First-principles data

According to HSE06 on r2SCAN geometries, an In atom (bonded to 6 O; 3.26 Å from the defect) at interstitial H (charge -1; as H on metal; nearest metals Ga at 1.9 Å, Ga at 2.0 Å, In at 2.0 Å, Zn at 2.6 Å and In at 3.3 Å) in amorphous indium gallium zinc oxide with an atomic ratio of In:Ga:Zn = 2:3:1 (remark: such values missed their lab check, which had only other elements; a learned potential made the glass; usually not the lowest form at this charge) has a C_Q(¹¹⁵In) of -297 MHz.
According to HSE06 on r2SCAN geometries, an In atom (bonded to 5 O; 3.95 Å from the defect) at interstitial H (charge -1; as a hydroxyl; nearest metals Zn at 2.6 Å, In at 2.9 Å, In at 2.9 Å, Ga at 3.0 Å and In at 3.1 Å) in amorphous indium gallium zinc oxide with an atomic ratio of In:Ga:Zn = 3:1:1 (remark: such values missed their lab check, which had only other elements; a learned potential made the glass; it may ionize in a larger cell; metals trap two of the electrons, and in HSE06 such forms are almost never as stable as charge +1) has a C_Q(¹¹⁵In) of 77 MHz.
According to LAK on r2SCAN geometries, an In atom (bonded to 6 O; 2.56 Å from the defect) at interstitial H (charge -1; as a hydroxyl; nearest metals Zn at 2.3 Å, Zn at 2.5 Å, In at 2.6 Å, In at 2.6 Å and In at 2.8 Å) in amorphous In-Zn oxide (In:Zn = 1:2) (remark: such values missed their lab check, which had only other elements; a learned potential made the glass; it may ionize in a larger cell; metals trap two of the electrons, and in HSE06 such forms are almost never as stable as charge +1; includes a lasting rearrangement of the glass) has a C_Q(¹¹⁵In) of 65 MHz.
At the HSE06 on r2SCAN geometries level, an In atom (bonded to 6 O; 2.71 Å from the defect) at interstitial H (charge -1; as a hydroxyl; nearest metals In at 2.5 Å, In at 2.7 Å, In at 2.7 Å, In at 2.7 Å and In at 2.8 Å) in non-crystalline In-Ga oxide of metal composition In:Ga = 2:1 (remark: such values missed their lab check, which had only other elements; a learned potential made the glass; metals trap two of the electrons, and in HSE06 such forms are almost never as stable as charge +1; includes a lasting rearrangement of the glass) shows a C_Q(¹¹⁵In) of -184 MHz.
According to LAK on r2SCAN geometries, an In atom (bonded to 4 O at 2.03 to 2.12 Å) in non-crystalline In-Zn oxide of metal composition In:Zn = 5:1 (defect-free, melt-quenched sample 7) (remark: such values missed their lab check, which had only other elements; a learned potential made the glass) has a C_Q(¹¹⁵In) of 303 MHz.
According to r²SCAN, an In atom (bonded to 5 O; 2.93 Å from the defect) at interstitial H (charge -1; as a hydroxyl; nearest metals Ga at 2.4 Å, Ga at 2.5 Å, Ga at 2.5 Å, In at 2.9 Å and Ga at 3.2 Å) in non-crystalline In-Ga oxide of metal composition In:Ga = 1:2 (remark: such values missed their lab check, which had only other elements; a learned potential made the glass; metals trap two of the electrons, and in HSE06 such forms are almost never as stable as charge +1) has a C_Q(¹¹⁵In) of 357 MHz and a quadrupolar asymmetry parameter ηQ of 0.26.
At the r²SCAN level, an In atom (bonded to 5 O; 3.90 Å from the defect) at an O vacancy holding one H (charge +1; as H on metal; the missing O was bonded to 1 In and 3 Zn; nearest metals Zn at 2.0 Å, Zn at 2.2 Å, In at 2.6 Å, Zn at 2.7 Å and Zn at 3.2 Å) in non-crystalline In-Zn oxide of metal composition In:Zn = 1:5 (remark: such values missed their lab check, which had only other elements; a learned potential made the glass) shows a C_Q(¹¹⁵In) of -154 MHz and a quadrupolar asymmetry parameter ηQ of 0.43.
According to HSE06 on r2SCAN geometries, an In atom (with a share of the trapped electrons; neighbours O at 2.18, 2.21 and 2.24 Å; nearest metal Ga at 2.66 Å; 1.88 Å from the defect) at an O vacancy holding one H (charge -1; as H on metal; the missing O was bonded to 1 In, 1 Ga and 1 Zn; nearest metals Ga at 1.6 Å, In at 1.9 Å, Zn at 1.9 Å, Ga at 3.2 Å and In at 3.5 Å) in a-InGaZnO₄ obtained at a quenching rate of 3 K ps⁻¹ (remark: such values missed their lab check, which had only other elements; a learned potential made the glass; metals trap two of the electrons, and in HSE06 such forms are almost never as stable as charge +1; includes a lasting rearrangement of the glass; the sign means little, as η is near 1) has a C_Q(¹¹⁵In) of -333 MHz and a quadrupolar asymmetry parameter ηQ of 0.91.